Simulation summary

HSE06+D3 run on orthorhombic C₂N₂S in Cmce, #64 finished: computed bandgap = 5.20 eV